First-principles data

Task: estimate the r2SCAN on HSE06 geometries result for a Sr–Sr defect pair (Sr_Hf–Sr_Hf) in polar orthorhombic HfO₂ (Pca2₁) (charge 0, spin 1, about C1 symmetry, nucleus: Hf with 7 O at 2.02 to 2.27 Å, 4.01 Å from the atom with the most spin) (remark: the electron may be partly the host's own).
Answer: ∫(ρ↑ − ρ↓) dV over the atom's Voronoi cell 0.010 electrons

Q: What does HSE06 hybrid DFT give for a Ge–Be defect pair (Ge_Si–Be_Si) in 4H-SiC (P6₃mc) (4H polytype, charge -1, spin 1/2, on the hexagonal site of Si and the hexagonal site of Si, about C1 symmetry, nucleus: Si with 4 C at 1.86 to 1.90 Å, 1.86 Å from the atom with the most spin)?
A: The ∫(ρ↑ − ρ↓) dV over the atom's Voronoi cell is 0.007 electrons, the Ns↑ − Ns↓ in the atom's PAW sphere is -0.003 electrons, the spin-up minus spin-down p occupation in the atom's PAW sphere is -0.004 electrons and the d-orbital spin population in the atom's PAW sphere is 0.010 electrons.

Task: estimate the PBEsol on HSE06 geometries result for Al on Zr's site next to Ga on Hf's site in HfZrO4 (Pc) (polar orthorhombic phase, Hf and Zr in alternate (001) planes, charge -1, spin 1/2, about C1 symmetry, nucleus: Hf with 7 O at 2.02 to 2.27 Å, 3.23 Å from the atom with the most spin) (remark: this charge is never the stable one).
Answer: ∫(ρ↑ − ρ↓) dV over the atom's Voronoi cell -0.002 electrons